Calculated properties

LaAuSb2 [No. 129] was studied in LAK, where its v_L equals 3.28 km s⁻¹, its S-wave velocity V_S equals 1.70 km s⁻¹ and its Debye temperature T_D equals 185 K.

Zr5Ni2Ir [No. 140] was studied in DFT-r2SCAN, where its magnitude of e²qQ/h at the Ir site equals 150 MHz and its highest nuclear quadrupole resonance frequency of iridium equals 74.8 MHz.

Within r2SCAN with spin–orbit coupling, Sc2S3 [No. 70] is found to have an undoped thermopower at 600 K with ∇T along a of -340 μV K⁻¹, a S_b (undoped, 600 K) of -338 μV K⁻¹ and a c-axis Seebeck coefficient α_c (undoped, T = 600 K) of -227 μV K⁻¹.

Within DFT-r2SCAN, SrGeIrO6 [No. 163] is found to have a principal component of the electric field gradient at the iridium site of 5.26 ×10²¹ V/m², an Ir quadrupolar asymmetry parameter η_Q of 0.18, a magnitude of e²qQ/h at the Ir site of 104 MHz and a highest nuclear quadrupole resonance frequency of iridium of 52.2 MHz.